MgCu2SiS2Te2 (#42); r²SCAN; formation enthalpy -0.55 eV atom⁻¹
PtAl5 (P-3m1); r²SCAN; mean atomic volume 15.7 A^3/atom